DFT results

When wurtzite-structure Al0.75Sc0.25N containing 8.33 at.% zinc and 8.33 at.% hafnium relative to total cations (σ = 0, monodomain, single SQS configuration, Al28Sc12Hf4Zn4N48) is calculated with PBEsol (remark: the same calculation in r2SCAN+rVV10 missed its lab check), the piezoelectric modulus d33 is 31.7 pm/V, the piezoelectric modulus d31 is -11.5 pm/V, the piezoelectric modulus d15 is -3.1 pm/V and the d33,f with in-plane substrate clamping, along c is 15.17 pm/V.